Simulation summary

An O atom (bonded to 1 In, 2 Ga and 1 Zn; 2.65 Å from the defect) at interstitial H (charge -1; as H on metal; nearest metals Zn at 1.7 Å, Zn at 2.0 Å, In at 2.4 Å, In at 2.8 Å and Ga at 3.6 Å) in In-Ga-Zn oxide (amorphous, 2:3:1 metal atomic ratio) was studied in HSE06 on r2SCAN geometries (remark: such values missed their lab check; a learned potential made the glass; usually not the lowest form at this charge; includes a lasting rearrangement of the glass), where its ¹⁷O C_Q equals -3.07 MHz.